We ran LAK on r²SCAN geometries on an O atom (bonded to 2 In and 1 Zn; 3.07 Å from the defect) at an O vacancy (charge 0; the missing O was bonded to 3 In and 1 Ga; nearest metals In at 1.7 Å, Ga at 1.8 Å, In at 2.4 Å, In at 2.6 Å and Zn at 3.3 Å) in amorphous InGaZnO4 of low density (5.53 g/cm³) (remark: such values missed their lab check; a learned potential made the glass) and found that its C_Q(¹⁷O) is 4.07 MHz.